First-principles data

We ran r²SCAN with a full core hole on the mean spectrum of 8 random O atoms in amorphous InGaZnO4 of low density (5.53 g/cm³) (defect-free, quenched sample 7, 1 eV broadening, energy scale calibrated to ZnO's measured peak) (remark: not checked against measurements; a learned potential made the glass) and found that its O K-edge XANES peak cross-section (only peak) is 0.99 Mb.
When the aqueous cleavage of the Si-C bond of Si(OH)3-CH3 (a cluster model of a low-k organosilicate) by OH⁻ (6 further explicit waters, etchant at 1 mol/L, associative path) is calculated with ωB97M-V/C-PCM//B3LYP-D4 (remark: this method missed its lab check; the change with temperature is unreliable; B3LYP-D4 and ωB97M-V disagree, so the saddle may be misplaced), the log10 of the pseudo-first-order Eyring rate constant per bond in s⁻¹ at 80 °C and 1 mol/L etchant is -7.1.
When α-In₂Se₃-structured In₂S₃ bilayer, back to back with the fourfold sides outermost, AbBcA BaCcB → AbBcA CbAaC sliding (anion sites in capitals, lowest plane first, at a biaxial strain of +4%) is calculated with rev-vdW-DF2 (remark: not checked against measurements; this method probably binds layers somewhat too strongly), the interlayer E_bind is 17.27 meV/Å^2.
When the S_Ge–V_Ge pair in Ge (at the measured lattice, charge +1, spin 1/2, about Cs symmetry, nucleus: Ge with 4 Ge at 2.44 to 2.48 Å, 2.48 Å from the atom with the most spin, mean of 2 alike) is calculated with PBEsol on HSE06 geometries (remark: probably depends on the cell's size; sensitive to the k-mesh; rough, as it's sensitive to the k-mesh; the isotropic part lacks core polarization), the isotropic ⁷³Ge hyperfine constant is -8.40 MHz and the uniaxial part (A∥ − A_iso)/2 of the Ge-73 hyperfine tensor is -1.86 MHz.
When a surface Hf atom (bonded to 5 O and F, and to Ru of the adsorbate; 3.3 Å below the adsorbate-free surface's top heavy atom) beside intact adsorbed RuCp2 on amorphous HfO₂ surface at a coverage of 6.7 F atoms per nm² (coverage = 0.84/nm2) is calculated with r²SCAN ΔSCF on r²SCAN+rVV10 geometries (remark: its lab check passed, but had no case like this; one small patch, and a learned potential made the glass; the surface is metastable, as it has a lower form; less sure for a transition metal in a compound), the binding energy offset of the hafnium 4f7/2 photoemission peak from the substrate's own peak is 0.69 eV, the initial-state contribution to the Hf 4f7/2 core-level shift relative to the substrate peak is 0.78 eV and the final-state term of ΔE_B(Hf 4f7/2) relative to the substrate peak is -0.09 eV.
We ran binary-encounter-Bethe (BEB) theory on G0W0 levels//ωB97X-D3(BJ) on gaseous TiH3 (name: titanium trihydride) (remark: not checked against measurements) and found that its electron-impact ionization rate constant (Maxwellian EEDF, T_e = 2 eV) is 2.4e-16 m³/s, its electron-impact ionization rate constant (Maxwellian EEDF, T_e = 3 eV) is 1.8e-15 m³/s, its electron-impact ionization rate constant (Maxwellian EEDF, T_e = 5 eV) is 1.1e-14 m³/s and its electron-impact ionization rate constant (Maxwellian EEDF, T_e = 10 eV) is 4.8e-14 m³/s.
When InN (P63mc) with Si on 6.25% of the In sites (2.0×10²¹ cm⁻³) (periodic array of neutral dopants, at the undoped r2SCAN lattice, no spin-orbit coupling) is calculated with LAK on r²SCAN geometries (remark: the same calculation in HSE06 missed its lab check), the theoretical E_g(doped) − E_g(undoped), taken between host-like band edges is -0.129 eV.
We ran r²SCAN molecular dynamics on the S knock-on in S2 W1 (2H, bonded to 3 W, 150 atoms at 0 K, r2SCAN+rVV10 lattice, kick [-0.11 -0.89 1 -0.55], 104° off bond, 1.1 Å impact parameter with the S atom 4.7 Å ahead, one run after a 15.7 eV kick) and found that its number of sulfur vacancies remaining is 1, its number of tungsten vacancies remaining is 0.00, its final count of defect atoms (interstitials + shifted atoms + antisites) is 2, its like-atom replacement count is 0.00 and its final distance of the primary recoil atom from its original lattice site is 5.1 Å.
When an In atom (bonded to 5 O; 2.30 Å from the defect) at an O vacancy (charge +2; the missing O was bonded to 2 In and 2 Zn; nearest metals In at 2.3 Å, In at 2.5 Å, Zn at 2.5 Å, Zn at 2.7 Å and Zn at 2.8 Å) in amorphous In-Ga-Zn oxide (In:Ga:Zn = 5:1:3) is calculated with DFT (r2SCAN) (remark: not checked against measurements; a learned potential made the glass; includes a lasting rearrangement of the glass; without the cell's charged background, about 0.2 eV higher per unit of positive charge; with the core hole its sign may differ), the In 1s BE shift (initial state only) vs. mean In BE of the defect-free film is 0.62 eV and the initial-state In 1s core-level shift (CLS) from the same atom's binding energy in the pristine structure is 0.39 eV.
When sulfur on the oxygen site near the a-HfO₂/1L-MoS₂ interface (4-coordinated site (all Hf) in amorphous HfO₂, 1.4 Å away from interface 2) is calculated with HSE06+D3(BJ) (remark: one site in one model; includes a wider rearrangement of the stack; not converged with the cell's size; this method missed its lab check), the thermodynamic charge transition level ε(+2/0) relative to the valence band maximum of monolayer MoS₂ is 1.53 eV, the depth of the (+2/0) trap level below the conduction band edge of monolayer MoS₂ is 0.59 eV, the trap energy E_T − E_V for the +2/0 transition, with respect to the a-HfO₂ valence band is 2.44 eV and the conduction band minimum of amorphous HfO₂ minus the (+2/0) charge transition level is 3.12 eV.
We ran ωB97M-V//ωB97X-D3(BJ) on gas-phase Hf(N(CH₃)₂)4 + N₂H₄ → Hf(N(CH₃)₂)3(NH₂NH) + HN(CH₃)₂ (remark: this method missed its lab check on activation energies) and found that its singlet TS enthalpy relative to isolated reactants (T = 298 K) is -26.0 kJ mol⁻¹.
We ran ωB97M-V//ωB97X-D3(BJ) on the gas-phase dissociative electron attachment e⁻ + NbCl4(OSiMe3) → NbCl4 + OSiMe3⁻ (remark: not checked against measurements) and found that its thermodynamic energy threshold E_thr at 0 K is 1.07 eV.
When Al(N(CH3)2) adsorbed on Al/Cu-terminated θ-CuAl2(101) is calculated with optB88-vdW//rev-vdW-DF2 (remark: the same calculation in rev-vdW-DF2 missed its lab check), the formation energy (reference phases: Al(s), CH₄(g), NH₃(g), H₂(g)) is 0.74 eV.
When the F_O–Si_Y pair in cubic Y₂O₃ (Ia3̄) (charge-state-specific ground-state geometry) is calculated with hybrid DFT (HSE06) (remark: not checked against measurements), the ΔE_f (q = 0) at a hydrostatic volume change ΔV/V_0 = -1.5% is -31 meV, the ΔE_f (q = 0) at a hydrostatic volume change ΔV/V_0 = +1.5% is 20 meV, the change in defect formation energy at -2% biaxial strain in the (001) plane, most favorable orientation, charge state 0 is -111 meV, the change in defect formation energy at +2% biaxial strain in the (001) plane, most favorable orientation, charge state 0 is -23 meV, the formation energy at -1% strain under [110] uniaxial stress relative to the unstrained crystal, charge state 0, energetically most favourable orientation is -100 meV and the formation energy at +1% strain under [110] uniaxial stress relative to the unstrained crystal, charge state 0, energetically most favourable orientation is -67 meV.
We ran DD-PBE0 on HSE06 geometries on Ag on Si's site in 3C-SiC (F-43m) (3C polytype, charge -2, spin 1/2, about C3v symmetry, nucleus: Ag with 4 C at 2.15 to 2.16 Å, part of the defect, 2.16 Å from the atom with the most spin) (remark: transition-metal guests' couplings missed their lab check; the orbital term is left out, and may be large) and found that its ¹⁰⁷Ag dipolar hyperfine coupling T (A_∥ = a_iso + 2T) is -22.4 MHz.
We ran ωB97M-V/SMD//B3LYP-D4 on the Si-O bond-breaking step in the wet etch of SiF₃-OHf(OH)₃ (cluster model of Hf silicate) by aqueous F⁻ (1 M etchant, 3 more waters treated explicitly, associative channel, distinct from the lowest-lying path found) (remark: this method missed its lab check; the metal has fewer neighbors than in many solids, so may react far more easily than its film; the metal may hold too few waters; forms with a further bridge, which can be much lower, were left out) and found that its effective activation Gibbs energy at 25 °C (maximum rise above the lowest preceding minimum, reactants included) is 46.0 kJ mol⁻¹.